Simulation summary

According to SCAN+rVV10, Bi2CsPtRb (space group Cmcm, #63) (remark: doubtful: it includes the strain energy of another functional's geometry) has a formation energy of -0.44 eV per atom.

According to DFT (LDA), Li(i)^0 in Ag2AlF6Na (space group R-3, #148) (30-atom simulation cell) has a computed gap between filled and empty levels of 0.000 eV.

At the r2SCAN+rVV10 level, Fe substituting for Sn (3-fold site) in Sn3O4 (space group P21/c) (1 in 12) shows a substitution energy of 1.49 eV.

At the SG4 level, Si(In)^0 in C2InNb4Si (space group P-6m2, #187) (vs. pure elements, 32 atoms/cell) (remark: doubtful: it includes the strain energy of another functional's geometry) shows a formation energy of 0.20 eV.

According to r2SCAN+D3(BJ)-ATM, V(Lu)^0 in KLuO8W2 (space group C2/c, #15) (vs. pure elements, 48 atoms/cell) has a formation energy of 15.87 eV.

According to DFT (PBEsol), AgCuY3Zn (space group I4/mmm, #139) has a density of states within about 0.4 eV of the Fermi level of 0.863 states/eV per atom, a shear modulus (Hill average) of 33.27 GPa, a Young's modulus (Hill average) of 86.76 GPa, a highest zone-centre vibration of the computed cell of 161.1 cm⁻¹, a Poisson's ratio (Hill average) of 0.304 and a longitudinal speed of sound in a polycrystal of 4.285 km/s.

According to rMS-RPBEl, CoNi2Pd (space group I-4m2, #119) (remark: doubtful: it includes the strain energy of another functional's geometry) has a formation energy of 0.02 eV per atom.

At the DFT (r2SCAN) level, Pd substituting for Cu in CuO (space group P42/mmc) (25% Pd) shows a density of states within about 0.4 eV of the Fermi level of 0.545 states/eV per atom.

According to DFT (PBEsol), CuGa3In (space group P21/m, #11) has a formation energy of -0.03 eV per atom.

According to hybrid DFT (HSE06), Sn(Sb) (site 2 of 3) in As5Ga2In6Sb3 (space group Cm, #8) (1-in-6 replacement) has a computed gap between filled and empty levels of 0.000 eV.

At the BEEF-vdW level, In(Pd) (next to 6 Pd, 1 Pt and 5 Sb) in Pd3PtSb (space group C2/m, #12) (1-in-18 replacement) shows a density of states within about 0.4 eV of the Fermi level of 0.620 states/eV per atom.

At the DFT (PBEsol) level, the (100) surface of SrZnOTe (space group Cmc21) (6.4 Å film) shows an ionization potential of 4.88 eV.

According to rVV10, Na substituting for Hf in HfSe3 (space group P21/m) (25% Na) has a density of states within about 0.4 eV of the Fermi level of 0.276 states/eV per atom.

According to hybrid DFT (HSE06), AsYZr(100) surface (space group P4/nmm, #129) (film 8.1 angstroms in thickness) has a work function of 3.64 eV.

According to r2SCAN+SOC, Zn substituting for Al (3-fold site) in LaRhAl5 (space group P4/mmm) (1 in 20) has a substitution energy of 0.51 eV.

According to DFT (r2SCAN), FePSe (space group P21/c, #14) has a computed band gap of 0.26 eV.